When the orthorhombic CsKC2 (010) surface (space group Pnma, #62) (14.6 Å film) is calculated with PBEsol, the electron affinity (EA) is 0.81 eV.
We ran rVV10 on a sheet of GeBiTe3 (space group P-31m) (4 layers) and found that its electron affinity (EA) is 4.89 eV.
When a (110) slab of TiNiGe (about 8 Å thick (on the ordered crystal's own axes)) is calculated with PBEsol, the electron affinity (EA) is 4.11 eV.
When a 2D sheet of monoclinic HBiSe2O6 (space group Cc, #9) (1 layer) is calculated with r2SCAN+D3(BJ) (remark: doubtful), the electron affinity (EA) is 1.92 eV.
We ran HLE17 on the trigonal BeZnTe2 (11-20) surface (space group P3m1, #156) (6.2 Å film) and found that its electron affinity (EA) is 4.25 eV.
When the (010) surface of Sr2CdTeO6 (space group C2/m) (5.7 Å film) is calculated with mBEEF, the electron affinity (EA) is 4.50 eV.
We ran HSEsol on a 2D sheet of orthorhombic Sn2SSe3 (space group Pmn2_1, #31) (1 layer) (remark: doubtful) and found that its electron affinity (EA) is 5.11 eV.
We ran HISS on the tetragonal Pb3Sn2SeTe4 (110) surface (space group I4/mmm, #139) (6.3 Å film) and found that its electron affinity (EA) is 3.37 eV.
We ran r²SCAN on the monoclinic Ag2HgSiS3Te (010) surface (space group Cm, #8) (7.9 Å film) and found that its electron affinity (EA) is 4.19 eV.
We ran PBEsol on the (100) face of orthorhombic thallium(III) fluoride (TlF3) (space group Pnma, #62) (8.8 Å film) and found that its electron affinity (EA) is 7.12 eV.
When the trigonal TlCdCrCl6 (11-20) surface (space group P312, #149) (6.5 Å film) is calculated with HSE12, the electron affinity (EA) is 4.79 eV.
We ran r2SCAN+SOC on the (11-20) surface of Ga3Al2P4Sb (space group R3m) (5.9 Å film) and found that its electron affinity (EA) is 4.90 eV.
We ran HSE06 on the (11-20) surface of Cs2PdTeO6 (space group P-3m1) (9.6 Å film) and found that its electron affinity (EA) is 3.83 eV.
When the clinopyroxene cobalt metagermanate (001) surface (4.9 Å film) is calculated with r²SCAN, the electron affinity (EA) is 4.21 eV.
When a neutral V_Se center in a sheet of Bi2S2Se (35-atom cell) is calculated with HISS, the electron affinity (EA) is 4.96 eV.
When the tetragonal MgCd2Hg2Se5 (100) surface (space group I-4m2, #119) (4.3 Å film) is calculated with r²SCAN, the electron affinity (EA) is 3.97 eV.